Task: estimate the RPBE + transition-state theory with a kT/h prefactor result for an N dangling bond (backed by three Ga) near the interface of SiO2 on the polar faces of GaN (0.8 Å into the GaN from interface 2, the N face, (000-1), of GaN against SiO2, total charge 0, reaction: N-H + H′2 → N-H′ + HH′) (remark: one path at one site in one model; not checked against measurements).
Answer: log10 k_f (k_f in s⁻¹, ZPE-corrected) at 125 °C -14.6, log10 k_f (k_f in s⁻¹, ZPE-corrected) at 400 °C -3.1, log10 of the reverse-reaction rate per second with zero-point vibrational energy correction, 125 °C -14.5 and log10 of the reverse-reaction rate per second with zero-point vibrational energy correction, 400 °C -3.1

Q: What does HSE06 hybrid DFT give for the point defect Ir_i in β-Si3N4 (charge +2, spin 1/2, about Ci symmetry, nucleus: Si with 4 N at 1.70 to 1.78 Å, 2.84 Å from the atom with the most spin, mean of 2 alike) (remark: the isotropic part lacks core polarization)?
A: The eigenvalue of A(²⁹Si) closest to zero is 1.57 MHz, the middle principal silicon-29 HFC value by magnitude is 3.16 MHz and the ²⁹Si HF tensor principal value A_ii (largest in magnitude) is 3.37 MHz.

Task: estimate the r2SCAN meta-GGA result for brittle cleavage parallel to the (110) crystallographic plane of Al3 Zr1 (space group I4/mmm, No. 139) (D0₂₃ structure, one plane's atoms apportioned to both separated surfaces, each with Al outermost) (remark: not checked against measurements; r2SCAN probably overstates the clean faces' magnetism).
Answer: relaxed W_sep (1×1 cell, total for the two surfaces) 3.28 J/m²

Task: estimate the RPBE at r2SCAN's lattice result for the O_i–Sc_Si pair in 4H-SiC (space group P63mc, No. 186) (4H polytype, charge -1, Cs symmetry, local vibrational mode: the 2nd highest of 3, mostly of atoms other than the defect's O) (remark: may lie within the host's longitudinal optical band).
Answer: ν_harm 992 cm⁻¹

Task: estimate the HSE06 ΔSCF on r2SCAN+rVV10 geometries result for a C atom (in C10H14IrO4; bonded to H and 2 C; one of 2 alike) of the adsorbed product of the step O-H* + Ir(acac)3 → O-Ir(acac)2* + Hacac on HfO2(-111) (monoclinic, hydroxylated, 2.3 terminal OH nm⁻² + 2.3 bridging OH nm⁻²) (θ = 0.76 nm⁻²) (remark: not checked against measurements; the product may have lower forms).
Answer: core-level C 1s binding-energy shift (relative to C bonded to H and 2 C in gaseous Ir(acac)3) 0.17 eV

Q: What does binary-encounter-Bethe (BEB) theory on Hartree-Fock orbitals with an ωB97M-V threshold give for gaseous SiMe2Cl2 (name: dichlorodimethylsilane) (remark: this method missed its lab check)?
A: The total electron ionization (EI) cross-section maximum is 14.5 Å².

Task: estimate the r2SCAN+rVV10 result for Pca2₁ ZrO2 with 6.25% In on cation sites, compensated by vacancies on 1.56% of O sites (film constrained in plane to the (111) net of the polar phase, biaxially strained by +2%, own lowest-energy orientation, alloy modeled by one Zr30In2O63 SQS).
Answer: CN_eff(In) 5.9, mean bond distance of In to its bonded neighbours 2.185 Å, CN_eff(Zr) 6.5, mean bond distance of Zr to its bonded neighbours 2.151 Å, CN_eff(O) 3.3 and mean bond distance of O to its bonded neighbours 2.153 Å

Task: estimate the r2SCAN with semicore states result for an O atom (bonded to 1 In and 2 Ga at 1.83 to 2.00 Å) in amorphous In-Ga-Zn-O (In:Ga:Zn = 2:3:1) (defect-free, melt-quenched sample 4) (remark: such values missed their lab check; a learned potential made the glass).
Answer: ¹⁷O quadrupole coupling C_Q (eQV_zz/h) 6.08 MHz

Q: What does PBEsol on r2SCAN geometries give for indium diffusion via vacancies in N1 Nb2 (space group P-31m, No. 162) (occupying the Nb lattice site, associated with a missing Nb atom) (remark: the same calculation in r2SCAN missed its lab check)?
A: The E_a for diffusion at constant c_v is 3.01 eV.

Q: What does ωB97M-V//r2SCAN+rVV10 give for the reaction Al* + 3 F* + 2 H2(g) → Al vacancy + AlH2F(g) + 2 HF(g) at a top Al atom (originally bonded to 6 F) on 6-fold site of α-AlF3(01-12) (1.92 nm² surface cell) (remark: r2SCAN+rVV10 missed its lab check on which materials etch)?
A: The overall reaction energy per removed atom is 8.78 eV.

Task: estimate the r2SCAN+rVV10 on rescaled rev-vdW-DF2 geometries result for Hf_Al in NiAl(100) (Al-terminated, top-plane site) (remark: the same calculation in rev-vdW-DF2 missed its lab check on pure metals; the clean slab may be magnetic).
Answer: substitution energy E_sub (Hf on the Al site, elemental solid reference states) 0.21 eV

Task: estimate the HSE06 hybrid DFT result for the Vac_Ga–Sn_In pair in CuAu-I ordered InGaAs2 (chemically ordered alloy, most stable configuration at every charge state) (remark: not checked against measurements).
Answer: thermodynamic transition level ε(-1/-2) relative to the valence band maximum at a hydrostatic volumetric strain of -1.5% 0.329 eV, thermodynamic transition level ε(-1/-2) relative to the valence band maximum at a hydrostatic volumetric strain of +1.5% 0.360 eV, Fermi level above E_V at which the stable charge state changes between -1 and -2, with -2% biaxial strain in the (001) plane 0.249 eV, Fermi level above E_V at which the stable charge state changes between -1 and -2, with +2% biaxial strain in the (001) plane 0.410 eV, (-1/-2) charge transition level above the VBM at -1% strain under uniaxial stress along [100] of the tetragonal cell, most favorable defect orientation 0.284 eV and (-1/-2) charge transition level above the VBM at +1% strain under uniaxial stress along [100] of the tetragonal cell, most favorable defect orientation 0.334 eV

Task: estimate the DFT (PBEsol) result for Ru30W45C25 in the amorphous state (melt-and-quench method) (remark: a learned potential made the glass).
Answer: electronic DOS N(ε_F) per atom 0.59 states/(eV atom)

Q: What does RPBE give for a Cu adatom on Al(111) (remark: the same calculation in r2SCAN+rVV10 missed its lab check on barriers)?
A: The minimum activation energy for surface diffusion by hopping is 0.043 eV.

Task: estimate the PBEsol on HSE06 geometries result for the Zn_Al–Ge_Al pair in alpha-Al2O3 (space group R-3c, No. 167) (charge +1, spin 1/2, about C1 symmetry, nucleus: O with 3 Al at 1.85 to 1.95 Å and 1 Zn at 1.93 Å, 2.7 Å from the atom with the most spin).
Answer: isotropic part of the ¹⁷O hyperfine tensor -14.2 MHz, uniaxial hyperfine constant b of the oxygen-17 nucleus (A∥ = a + 2b) -21.5 MHz, ¹⁷O nuclear quadrupole coupling e²Qq/h -3.46 MHz and local spin population from Voronoi analysis 0.131 electrons

Task: estimate the DD-RSH-CAM result for the point defect Sc_Sn in O4 Sn1 Zn2 (space group P4122, No. 91).
Answer: minimum Sc–O interatomic distance in charge state +1 2.02 Å, scandium displacement from the lattice site in the +1 charge state 0.24 Å, minimum Sc–O interatomic distance in charge state -1 2.03 Å and scandium displacement from the lattice site in the -1 charge state 0.05 Å